First-principles data

At the r2SCAN+rVV10 level, an O atom (in Cl2HMoO2; bonded to Mo) of the adsorbed product of the step O-MoOCl3* + H2O → O-MoOCl2(OH)* + HCl (earlier: MoOCl4 binds at O-H and loses Cl as HCl) on α-cristobalite SiO2(101) slab with single (Q3) silanols at a coverage of 4.9 nm⁻² (areal coverage of 0.61 per square nanometer) (remark: the product may have lower forms) shows a bond distance R(O–Mo) of 1.65 Å and a vertical distance above the highest heavy atom of the adsorbate-free surface of 2.8 Å.
At the DFT-r2SCAN level, a vanadium-on-Al substitution in w-AlN (in the q = +2 charge state) shows a q_Bader(N) averaged over 4 atoms 1.8 Å from the defect center of -1.95 e, a Bader charge of one N atom 3.1 Å from the defect center of -2.39 e, a q_Bader(Al) averaged over 6 atoms 3.1 Å from the defect center of 2.40 e and a q_Bader(Al) averaged over 4 atoms 3.2 Å from the defect center of 2.40 e.
At the LAK ΔSCF on r2SCAN geometries level, an O atom (of a hydroxyl; neighbours Ga at 1.96 Å (which has 5 O), Zn at 2.21 Å (5 O); H at 0.966 Å; 0.97 Å from the defect) at interstitial H (charge -1; as a hydroxyl; nearest metals Ga at 2.4 Å, Zn at 2.6 Å, In at 2.9 Å, Zn at 3.0 Å and Zn at 3.0 Å) in amorphous In-Ga-Zn oxide (In:Ga:Zn = 1:3:2) (remark: a learned potential made the glass; metals trap two of the electrons, and in HSE06 such forms are almost never as stable as charge +1; includes a lasting rearrangement of the glass; without the cell's charged background, about 0.2 eV higher per unit of positive charge) shows an O 1s core-level binding energy shift relative to the O average in the defect-free film of 0.60 eV.
At the r2SCAN+rVV10//rev-vdW-DF2 level, the reaction HN(CH3)2* → N(CH3)2* + H* on Rh(111) (remark: not checked against measurements; the slab's lower magnetic state isn't used) shows a reaction energy relative to isolated adsorbed species, without coadsorbate interactions of 0.03 eV.
At the DFT-HSE06 level, Ti on Hf's site in monoclinic HfO2 (P21/c) (in its lowest form at each charge) (remark: not checked against measurements) shows a lowest principal elastic dipole moment at charge 0 (positive sign: defect expands the lattice) of -9.8 eV, a P2 (q = 0), elastic dipole tensor eigenvalue with P1 ≤ P2 ≤ P3 (positive for expansion) of -6.7 eV and a largest eigenvalue of the defect force-dipole tensor at charge 0 (positive when the defect expands the lattice) of -5.2 eV.
At the DFT-r2SCAN level, wurtzite Al0.75Sc0.25N doped with 16.7% La on the cation sites ((0001) film, biaxial strain ε = +3%, one quasi-random cation arrangement in an Al28Sc12La8N48 cell) (remark: not checked against measurements) shows a static dielectric constant perpendicular to c at fixed strain of 13.51 and a static dielectric constant along c at fixed strain of 17.42.
According to optB86b-vdW, a bilayer of MoSSe (S-Mo-Se from the bottom) on MoSe2 in AbA CbC stacking (sites lettered from the bottom, anions in capitals, strained to a common lattice) (remark: not checked against measurements) has a VBM relative to the vacuum level above of -4.804 eV and a CB edge position vs. top vacuum level of -3.945 eV.
According to r2SCAN+rVV10, the etch step (*Si)2(*SiF)GeF + F2(g) → (*Si)(*SiF)GeF2 + *SiF (F2 breaking the Ge-Si back bond; Ge in place of the reacting Si atom) on dimer-reconstructed Si(100)-(2×1) surface with each dimer atom capped by one F (1.18 nm² surface cell) has a ZPE correction to the reaction energy (separated reactants → product) of 0.06 eV.
At the rev-vdW-DF2 level, the reaction Ru(C6H6)(chd)* → Ru(chd)* + C6H6* on Ru(0001) precovered with 7.5 H per nm² (1.59 nm² cell, chd: 1,3-cyclohexadiene) (remark: this method missed its lab check on clean surfaces' barriers; the path may rise further; any barrier to entering the layer is left out; only an estimate, as no saddle converged) shows a TS energy vs. gas-phase reactant of -0.63 eV.
According to RPBE//rev-vdW-DF2, CH3I adsorbed on Ru/Si-terminated CsCl-type RuSi(110) (remark: the same calculation in rev-vdW-DF2 missed its lab check) has an adsorption energy E_ads (negative = bound) of -0.15 eV and an E_form (ref. CH4(g), HI(g), H2(g)) of 0.59 eV.
According to DFT-r2SCAN, the complex formed by a B-on-Ga substitution and a Mg-on-Ga substitution in wurtzite GaN (charge -1, C1 symmetry, local vibrational mode: the 8th highest of 8, in a phonon gap) has an angle between the c axis and the displacement of the defect B atom of 42 deg.
According to rev-vdW-DF2, pseudomorphic Ir on Zn(0001) (remark: the same calculation in r2SCAN+rVV10 missed its lab check on wetting) has a layer 1 addition energy per atom, relative to the equilibrium bulk metal (negative: wets) of 0.67 eV, an energy per atom to add ML 2, referenced to strain-free bulk metal of 0.35 eV, an energy per atom to add ML 3, referenced to strain-free bulk metal of 0.08 eV, an energy per unit area to cover the bare substrate with one monolayer taken from the bulk metal of 1.80 J/m², a mean adatom binding energy in the first ML, gas-phase atom reference (positive = bound) of 7.04 eV and a subsurface burial energy of the first monolayer, per atom (negative if burial is favored) of -0.63 eV.
At the DD-r2SCAN level, an Au-on-Si substitution in 4H-SiC (Si(h) site, total magnetization 2 μ_B (q = +1) and 3 μ_B (q = 0)) (remark: such barriers missed their lab check, and real ones can be far lower) shows an activation barrier for capture of a hole at charge 0, Marcus model of 0.14 eV.
At the DFT-HSE06 level, an O atom (bonded to 2 Si at 1.61 to 1.68 Å with an angle of 152°; 3.5 Å from the defect's centre; at the interface) at a Si dangling bond (backed by three Si, a centre of the Pb family) (charge -1; 0.9 Å into the Si from the interface) in a stack of SiO2 on (110) silicon (model 2) (remark: one small model of the interface) shows an O IAO charge (ground state) of -0.91 e.
According to PBEsol ΔSCF on r2SCAN+rVV10 geometries, a Cl atom (bonded to Ti of the surface) of reacted SiMe3Cl (split into C3H9Si (on N and Ti) and Cl (on Ti)) on TiN(100) (clean surface) (areal coverage of 0.86 per square nanometer) (remark: its lab check passed, but had no case like this; other products may be lower) has a Cl 2p3/2 core-level binding energy (CLBE, Fermi-level reference, aligned to one measured peak) of 198.17 eV.
According to ωB97M-V//r2SCAN+rVV10, the reaction HfCp2Me2 → Hf(C5H5)2Me* + Me* (HfCp2Me2 = bis(cyclopentadienyl)dimethylhafnium) on hydroxylated m-ZrO2(-111) with 4.5 × 10¹⁴ bridging OH/cm² (1.33 nm² supercell) (remark: r2SCAN+rVV10 missed its lab check on barriers; a lower path may exist; includes a rearrangement of the surface) has a surface reaction barrier starting from the adsorbed state of 0.55 eV.
At the transition-state theory on ωB97M-V//r2SCAN+rVV10 level, the reaction [C4H10O3Si]H* + HfCp(NMe2)3 → [C4H10O3Si]Hf(C5H5)(NMe2)2* + HNMe2 (HfCp(NMe2)3 = (cyclopentadienyl)tris(dimethylamido)hafnium) at a full inhibitor layer of butyltrihydroxysilane (bound by Si(nBu)(OH)3 + NH2* → SiC4H11O3* + NH3; 3.4 per nm²) on a-Si3N4 slab terminated by NH2 (4.3 nm⁻²) and NH (4.3 nm⁻²) (cell footprint 1.16 nm², gas pressure set to 10 Pa) (remark: not checked against measurements; an unconfirmed saddle; its edge-sharing tetrahedra may be unusually reactive; one patch of a glass that a learned potential made; the separated products may be too high; the slab has a lower form; with estimated vibrations) shows a log10 of the site-normalized net reaction rate in s⁻¹ at 150 °C, with competing channels neglected of -2.9, a log10 of the site-normalized net reaction rate in s⁻¹ at 250 °C, with competing channels neglected of -3.5 and a log10 of the site-normalized net reaction rate in s⁻¹ at 350 °C, with competing channels neglected of -3.9.
According to RPBE//rev-vdW-DF2, the reaction cyclo[CCHCH2CHCHCHCHCH]* → cyclo[CCCH2CHCHCHCHCH]* + H* on Cu(111) (remark: not checked against measurements) has a reaction energy relative to isolated adsorbed species, without coadsorbate interactions of 0.27 eV.
According to r2SCAN+rVV10, tetragonal (P42/nmc) ZrO2 with uncompensated vacancies on 1.56% of the O sites (stress-free, Zr32O63 cell) (remark: not checked against measurements) has a shortest cell edge in the pseudocubic setting of 5.080 Å, an intermediate-length cell edge in the pseudocubic setting of 5.080 Å and a long-axis lattice parameter of the pseudocubic cell of 5.196 Å.
At the DFT-r2SCAN level, interstitial Ca in beta-Ga2O3 (C2/m) (in the lowest form on its migration path) (remark: a rival form or path lies close; not checked against measurements) shows a lowest principal elastic dipole moment at charge +2 and EF = Ev (positive sign: defect expands the lattice) of 14.7 eV, an intermediate principal value of the elastic dipole tensor (positive = expansive) for charge state +2, Fermi level at the VBM of 17.3 eV and a P1 in the +2 charge state for EF = Ev (elastic dipole principal values ordered P1 ≥ P2 ≥ P3, positive for dilatation of the crystal) of 32.0 eV.
At the LC-ωPBE-D3(BJ)/SMD//B3LYP-D4 level, Si–N bond cleavage in the silicon oxynitride cluster model Si(OSiH3)(NH2)2-NHSiH3 by HF together with H3O⁺ in aqueous solution (explicit solvation by 3 extra waters, 1 molar etchant in preassociated form, associative channel, distinct from the lowest channel identified) (remark: this method missed its lab check; ωB97M-V's Si-N barriers are far below those from measured etch rates) shows a ΔG‡ at 25 °C (maximum rise in G from the reactants or any prior minimum) of 30.2 kJ mol⁻¹.
According to ωB97M-V//ωB97X-D3(BJ), the gas-phase adduct of W(CO)5 with HI preceding oxidative addition to form WHI(CO)5 (singlet spin state) (remark: not checked against measurements) has an enthalpy change from the free reactants at 298 K of -79.8 kJ mol⁻¹.
According to r2SCAN+rVV10, a substrate-free Hf0.5Zr0.5O2 film with a thickness of 6 cation layers, cut parallel to the (011) plane of the polar Pca21 crystal (polar along c, Hf and Zr ordered in alternate layers, positive face with 3 adsorbed H2O minus 1 H⁺, negative face with 3 adsorbed H2O plus 1 H⁺, all per 37 Å²) (remark: not checked against measurements; some molecules are loosely bound and turn easily; sensitive to the arrangement of H; the k-mesh can miss a band edge) has an ionization energy at the positive polar face of 6.50 eV, an ionisation potential at the negatively polarised face of 6.80 eV, an E_vac − E_CBM at the positive polar face of 1.76 eV, an electron affinity (negative polarization face) of 2.05 eV and a computed electronic band gap (counting any surface states) of 4.7 eV.
At the r2SCAN-D4//ωB97X-D3(BJ) level, the gas-phase DEA pathway from RhH(OAc)2 to the fragment anion OAc⁻ and its neutral counterpart RhH(OAc) (remark: not checked against measurements) shows an Eth (thermochemical, 0 K) of 1.21 eV.